Computed values

VBr5 (vanadium(V) bromide) (Pmmn); r2SCAN+D4; lattice energy: 68.3 kJ/mol
arsenolite (arsenic trioxide) (Fd-3m); r2SCAN+D4; lattice energy: 128.7 kJ/mol
IF3 (Pnma); r2SCAN+D4; lattice energy: 86.7 kJ/mol
Cl2Hg5O4 (P-1); r2SCAN+D4; lattice energy: 357.1 kJ/mol
PBr3 (Pnma); r2SCAN+rVV10; lattice energy: 61.5 kJ/mol
I2Si2Te3 (P-1); r2SCAN+D4; lattice energy: 168.4 kJ/mol
As3S6I (P-1); r2SCAN+D4; lattice energy: 122.3 kJ/mol
AlSe4S2Br3 (P-1); r2SCAN+D4; lattice energy: 195.7 kJ/mol